DFT results

1. methyl-functionalized amorphous SiO$_2$ (model of SiOCH) with 2.8 Si-CH$_3$/nm² and 1.4 OH/nm², reaction O-H* + NiCp2 → O-Ni(C5H5)* + CpH (NiCp2 = bis(cyclopentadienyl)nickel), surface cell area 1.45 nm²: HSE06-D3(BJ)//r2SCAN+rVV10 (remark: r2SCAN+rVV10 missed its lab check on barriers; one patch of a glass that a learned potential made; the slab may have a lower form) E$_a$ from the adsorbed state 0.89 eV, energy of the transition state with respect to the separated reactants 0.19 eV
2. clean (110) surface of tungsten, reaction WOCl4 → WOCl3* + Cl* at a full inhibitor layer of butanethiol (bound by BuSH → C4H9S* + ½ H2; 6.1 per nm²), supercell area 1.48 nm², p$_{gas}$ = 10 Pa: transition-state theory on r2SCAN+rVV10 (remark: not checked against measurements; from a constrained structure, not a true saddle; the adsorbed precursor is ionized, so this holds only at about one per cell; the inhibitors move aside, over an unknown barrier; the top may be a constrained point on the way into the layer; the top of the way in, as none of the reaction's own was located; with estimated vibrations) log₁₀ of the net reaction rate per surface site (s⁻¹) at 250 °C, side reactions ignored -20.9, log₁₀ of the net reaction rate per surface site (s⁻¹) at 400 °C, side reactions ignored -16.4, log₁₀ of the net reaction rate per surface site (s⁻¹) at 550 °C, side reactions ignored -13.5
3. amorphous HfO2 with 6.7 OH per nm², reaction [C4H9S]* + LaCp3 → C5H5* + [C4H9S]La(C5H5)2* (LaCp3 = tris(cyclopentadienyl)lanthanum) at a full inhibitor layer of butanethiol (bound by BuSH + OH* → C4H9S* + H2O; 3.3 per nm²), 1.19 nm² cell, gas at 10 Pa: transition-state theory on optB88-vdW//r2SCAN+rVV10 (remark: not checked against measurements; an unconfirmed saddle; in the adsorbed product the ligand only bridges to the surface; one patch of a glass that a learned potential made; the product can fall back, so it assumes a further step that takes 1 s; with estimated vibrations) log₁₀ of the net reaction rate per surface site (s⁻¹) at 150 °C, side reactions ignored -7.5, log₁₀ of the net reaction rate per surface site (s⁻¹) at 250 °C, side reactions ignored -7.9, log₁₀ of the net reaction rate per surface site (s⁻¹) at 350 °C, side reactions ignored -9.1
4. O-terminated TiN(111) with 1 ML O on the sites of the next N layer and H on 1/3 of the O atoms, bis(acetylacetonato)dioxomolybdenum adsorbed, surface cell area 1.62 nm²: r2SCAN+rVV10 (remark: includes a rearrangement of the surface) closest O···Ti contact, O of the molecule to Ti of the surface 1.75 Å, closest O···H contact, O of the molecule to H of the surface 1.67 Å, largest Mo-O bond stretch on adsorption 15 %, net charge of the adsorbed molecule by Bader charge analysis -0.57 e
5. bare Cu(111), reaction [C2H4S2]H* + HfCl4 → [C2H4S2]HfCl3* + HCl at a full inhibitor layer of 1,2-ethanedithiol (bound by ethanedithiol → C2H5S2* + ½ H2; 6.1 per nm²), 1.48 nm² cell, gas at 10 Pa: transition-state theory on optB88-vdW//r2SCAN+rVV10 (remark: not checked against measurements; the separated products may be too high; with estimated vibrations) Arrhenius desorption energy E$_{des}$ of the gaseous product, T = 250 °C 0.36 eV, common logarithm of k$_{des}$ in s⁻¹ for the volatile product at 250 °C 11.3
6. clean (0001) surface of ruthenium, reaction HfCp(NMe2)3 → C11H22HfN3* + H* (by C-H scission; HfCp(NMe2)3 = (cyclopentadienyl)tris(dimethylamido)hafnium) at a full inhibitor layer of (dimethylamino)dimethyl(octyl)silane (bound by SiMe2(nOct)(NMe2) → SiC12H28N* + ½ H2; 1.9 per nm²), less one molecule per cell,, supercell area 1.57 nm², p$_{gas}$ = 10 Pa: transition-state theory on optB88-vdW//r2SCAN+rVV10 (remark: not checked against measurements; the reference layer relaxed to a lower form; with estimated vibrations) Arrhenius activation energy of the surface reaction starting from the adsorbed state at 250 °C 0.97 eV, base-10 logarithm of the unimolecular rate constant from the adsorbed state in s⁻¹ at 250 °C -0.9, decadic logarithm of the reverse reaction rate constant, k in s⁻¹, at 250 °C 6.9, log10 of the reactive uptake coefficient at 250 °C -6.9
7. β-Si$_3$N$_4$(0001) terminated with 6.0 Cl/nm² and 6.0 NH/nm², reaction Cl* + MoF6 → F* + MoF5Cl, supercell area 1.50 nm², p$_{gas}$ = 10 Pa: transition-state theory on r2SCAN+rVV10 (remark: this method missed its lab check on sticking probabilities; with estimated vibrations) log₁₀ of the net reaction rate per surface site (s⁻¹) at 150 °C, side reactions ignored -18.5, log₁₀ of the net reaction rate per surface site (s⁻¹) at 250 °C, side reactions ignored -15.0, log₁₀ of the net reaction rate per surface site (s⁻¹) at 350 °C, side reactions ignored -12.6, log₁₀ of the net reaction rate per surface site (s⁻¹) at 450 °C, side reactions ignored -10.9
8. amorphous Al$_2$O$_3$ with 7.2 OH/nm², reaction SiMe2(NMe2)2 → SiMe2(NMe2)* + NMe2* (with one of the surface's OH pulled off it and onto the Si in the product's settled form, so that the unit has no bond to the surface; SiMe2(NMe2)2 = bis(dimethylamino)dimethylsilane), surface cell area 1.11 nm²: HSE06-D3(BJ)//r2SCAN+rVV10 (remark: r2SCAN+rVV10 missed its lab check on barriers; one patch of a glass that a learned potential made; other bonds change too; the saddle covers only part of the step; the slab has a lower form) E$_a$ from the adsorbed state 1.74 eV, energy of the transition state with respect to the separated reactants 0.34 eV
9. Mo(110) with a (2×1) overlayer of 0.5 ML O in threefold hollow sites, reaction MoO2Cl2 → MoO2Cl* + Cl*, surface cell area 1.12 nm²: r2SCAN+rVV10 (remark: this method missed its lab check on barriers; a bond of the adsorbed molecule is much longer than in the gas; a lower path may exist; its electronic state is in doubt; other bonds change too; the path was followed in a higher electronic state) E$_a$ from the adsorbed state 0.23 eV
10. amorphous WO3 with 4.1 OH per nm² (a model of tungsten's native oxide), reaction Mo(MeCp)(CO)2(NO) → Mo(CO)2(NO)* + MeCp* (Mo(MeCp)(CO)2(NO) = dicarbonyl(methylcyclopentadienyl)(nitrosyl)molybdenum), 1.46 nm² cell, gas at 10 Pa: transition-state theory on HSE06-D3(BJ)//r2SCAN+rVV10 (remark: r2SCAN+rVV10 missed its lab check on sticking probabilities; from a constrained structure, not a true saddle; one patch of a glass that a learned potential made; the product can fall back, so it assumes a further step that takes 1 s; with estimated vibrations) log₁₀ of the net reaction rate per surface site (s⁻¹) at 150 °C, side reactions ignored -18.7, log₁₀ of the net reaction rate per surface site (s⁻¹) at 250 °C, side reactions ignored -17.9, log₁₀ of the net reaction rate per surface site (s⁻¹) at 350 °C, side reactions ignored -17.3, log₁₀ of the net reaction rate per surface site (s⁻¹) at 450 °C, side reactions ignored -16.9